We ran r²SCAN+rVV10 on RbCdSbI6 in #149 and found that its Rb 4p PDOS per atom integrated over occupied states is 6.0, its barycentre of the filled part of the Rb 4p band referenced to the valence band edge Ev is -10.06 eV, its Cd 4d PDOS per atom integrated over occupied states is 10, its barycentre of the filled part of the Cd 4d band referenced to the valence band edge Ev is -7.81 eV, its Sb 5s PDOS per atom integrated over occupied states is 2.0 and its barycentre of the filled part of the Sb 5s band referenced to the valence band edge Ev is -7.88 eV.
When MgGa2O4 in #8 is calculated with DFT (r2SCAN), the Ga 4s PDOS per atom integrated over occupied states is 0.5, the barycentre of the filled part of the Ga 4s band referenced to the valence band edge Ev is -5.32 eV, the Ga 4p PDOS per atom integrated over occupied states is 0.8, the barycentre of the filled part of the Ga 4p band referenced to the valence band edge Ev is -3.22 eV, the O 2p PDOS per atom integrated over occupied states is 5.1 and the barycentre of the filled part of the O 2p band referenced to the valence band edge Ev is -2.02 eV.